hexagonal Sc2S in P63/mmc, #194, (10-10) surface plane, d_slab = 5.9 Å; PBEsol; work function φ 3.54 eV
Ta5W4Ru, film with its surfaces parallel to the (110) planes, thickness ~9 Å, Co replacing the outermost Ru atoms; PBEsol; work function φ 4.78 eV
tetragonal CoCu2Al2 in I4mm, #107, (110) surface plane, d_slab = 8.4 Å; PBEsol; work function φ 4.81 eV
cubic Ir2ZnAl in Fm-3m, #225, (110) surface plane, d_slab = 10.6 Å; LDA; work function φ 5.31 eV
monoclinic Co4PdNi3 in C2/m, #12, (010) surface plane, d_slab = 3.8 Å; r2SCAN; work function φ 4.34 eV
MgMnGe in P4/nmm, (100) surface, 3.8 Å film; PBEsol; work function φ 4.13 eV
tetragonal FePt2Zn in P4/mmm, #123, (110) surface plane, d_slab = 3.9 Å; PBEsol; work function φ 5.08 eV
ScPdAuAg in I-4m2, (100) surface, 8.0 Å film; r2SCAN; work function φ 4.17 eV
trigonal AlNbCN in P3m1, #156, (11-20) surface plane, d_slab = 8.1 Å; PBEsol; work function φ 3.75 eV
rhombohedral SrCa2Zn2Si2 in R-3m, #166, (11-20) surface plane, d_slab = 8.3 Å; HSE06; work function φ 3.07 eV
tetragonal IrPt in I41/amd, #141, (001) surface plane, d_slab = 15.5 Å; PBEsol; work function φ 5.76 eV
tetragonal Ti4CSb2 in I4/mmm, #139, (001) surface plane, d_slab = 21.0 Å; LDA; work function φ 3.98 eV
TiTaWAl, film with its surfaces parallel to the (110) planes, thickness ~12 Å, Ga replacing the outermost Al atoms; PBEsol; work function φ 4.85 eV
Pd2ZnIn2, film with its surfaces parallel to the (100) planes, about 10 Å thick, orientation given in the ordered crystal's axes, with thallium in place of the outermost indium; HISS+SOC; work function φ 4.53 eV
Y3Pd2Ga3Ge in P-62m, (10-10) surface, 19.1 Å film; PBEsol; work function φ 3.30 eV
cubic WCrFeAl in F-43m, #216, (110) surface plane, d_slab = 8.3 Å; r2SCAN (remark: doubtful); work function φ 4.88 eV
tetragonal Ti5Fe4Ga in P4/mmm, #123, (101) surface plane, d_slab = 11.5 Å; r2SCAN+rVV10; work function φ 3.90 eV
triclinic CrAu8Ag2 in P-1, #2, (010) surface plane, d_slab = 9.8 Å; r2SCAN (remark: not the ground state); work function φ 4.86 eV
Sc6NiZn5 in Cmmm, (010) surface, 13.9 Å film; PBEsol; work function φ 3.84 eV
NiAgSe3, film with its surfaces parallel to the (010) planes, about 12 Å thick, orientation given in the ordered crystal's axes, with tellurium in place of the outermost selenium; LDA; work function φ 4.97 eV
Sc3FeIn3Ge2 in P-62m, (10-10) surface, 18.3 Å film; r2SCAN; work function φ 3.52 eV
tetragonal CaMgLaAg in P4mm, #99, (110) surface plane, d_slab = 5.3 Å; r2SCAN; work function φ 2.98 eV
RhPt2Ni2Al5, film with its surfaces parallel to the (110) planes, with a thickness of about 8 Å, orientation given in the ordered crystal's own axes; PBEsol; work function φ 4.85 eV
rhombohedral Nb7Ir6 in R-3m, #166, (10-11) surface plane, d_slab = 13.4 Å; PBEsol; work function φ 4.50 eV
Mg4PtPdGe2, (11-20) film, about 9 Å thick, with Hg for the outermost Mg; PBEsol; work function φ 4.59 eV
MgTiTa in P4/nmm, (110) surface, 6.9 Å film; r2SCAN; work function φ 4.12 eV
SrY2S3 in P-3m1, (11-20) surface, 5.9 Å film; r2SCAN; work function φ 2.27 eV
VPd2Au2 in I4/mmm, (110) surface, 7.8 Å film; HSE06; work function φ 4.82 eV
Zr2ZnAl, (010) film, about 8 Å thick (on the ordered crystal's own axes), with Sn for the outermost Al; HSE06; work function φ 3.38 eV
monoclinic disilicon carbide (Si2C) in P2/m, #10, (010) surface plane, d_slab = 7.7 Å; PBEsol; work function φ 4.57 eV
monoclinic HfTa6Mo2 in C2/m, #12, (001) surface plane, d_slab = 9.4 Å; r2SCAN; work function φ 3.78 eV
RhCu5 in R32, (10-10) surface, 5.1 Å film; HSE06; work function φ 4.45 eV